Calculated properties

Within CCSD(T) embedded in RPA+, H diffusing interstitially in hexagonal lanthanum oxide (1+ charge state) (remark: this method missed its lab check) is found to have a barrier height for (0 0 1) in-plane migration of 0.47 eV. Within r2SCAN meta-GGA, Co diffusing interstitially in β-gallium oxide [C2/m, #12] (1+ charge state, unpaired electrons: 2) is found to have a barrier to migration in the [0 1 0] direction of 0.15 eV, an upper limit of the migration energy within the (0 0 1) plane of 1.34 eV and a migration barrier ΔEm in all three dimensions (upper limit) of 1.43 eV. Within RPA+ on HSE06's orbitals, C diffusing interstitially in θ-alumina (2- charge state) (remark: this method missed its lab check) is found to have a ΔEm ([0 1 0] direction) of 1.26 eV. Br diffusing interstitially in wurtzite aluminum nitride (1- charge state) was studied in HSE06 hybrid DFT (remark: r2SCAN's barrier changed by +0.30 eV from the smaller supercell to the larger, so it may not be converged in the cell's size; r2SCAN's value in the smaller cell, where this and the later corrections are taken, differs from the larger cell's by 0.31 eV; this method missed its lab check), where its barrier height for (0 0 1) in-plane migration equals 1.22 eV.